interstitial H near the interface of SiO2 on Si(111), 3.4 Å into the amorphous SiO2 from interface 1, bonded to 1 O at charge +1, bonded to 1 Si at charge -1, Fermi level at the VBM of Si, against H2 molecules; DFT (r2SCAN) (remark: one site in one model; includes a wider rearrangement of the stack; its rebonding leaves an atom further out short of a bond; not checked against measurements); formation energy (charge -1): 2.32 eV